DFT (r2SCAN) predicts that cubic NaPrPt₂ (No. 225) has a density of 10.92 g/cm³ and a states at Fermi level of 0.159 per eV per atom.
DFT (r2SCAN) gives tetragonal LaAgAs₂ (No. 129) a density of 7.26 g/cm³, an energy above competing phases of 26 meV/atom, a cohesive energy of 4.07 eV/atom and a states at Fermi level of 0.23 per eV per atom.
DFT (r2SCAN) gives CuNi2O3 (Cmcm) a density of 6.78 g/cm³, an energy above competing phases of 24 meV/atom and a cohesive energy of 4.63 eV/atom.
DFT (PBE) predicts that Nb2SnB2 (P-6m2) has a density of 7.90 g/cm³, an energy above competing phases of 96 meV/atom, a cohesive energy of 6.47 eV/atom and a states at Fermi level of 0.46 per eV per atom.
DFT (r2SCAN) predicts that LiLa2RhO6 (P21/c) has a density of 6.61 g/cm³, an energy above competing phases of -28 meV/atom, a cohesive energy of 5.73 eV/atom and a states at Fermi level of 0.11 per eV per atom.
r2SCAN+rVV10 gives monoclinic Na₃Si₅B₃₆O₁₂(BO₃) (No. 8) a density of 2.58 g/cm³, an energy above competing phases of 45 meV/atom and a cohesive energy of 6.28 eV/atom.
DFT (r2SCAN) predicts that rhombohedral Mg₂GaB₂ (No. 166) has a density of 3.51 g/cm³, an energy above competing phases of 35 meV/atom, a cohesive energy of 3.87 eV/atom and a states at Fermi level of 0.25 per eV per atom.
r2SCAN+U predicts that rhombohedral LiVTc₂O₆ (No. 146) has a density of 5.62 g/cm³ and an energy above competing phases of 26 meV/atom.